DFT (PBE) run on ScAuSi in P-6m2, no. 187 finished: magnetization M = 0.00 Bohr magnetons per atom
r2SCAN meta-GGA run on Er3Ni2Bi3 in Imm2 (remark: 4f moments left out) finished: magnetization M = 0.00 Bohr magnetons per atom
r2SCAN meta-GGA run on WFeP in Pnma, no. 62 (remark: the magnetic order is undecided) finished: magnetization M = 0.00 Bohr magnetons per atom
r2SCAN meta-GGA run on Pd5B2 in C2/c, no. 15 finished: magnetization M = 0.00 Bohr magnetons per atom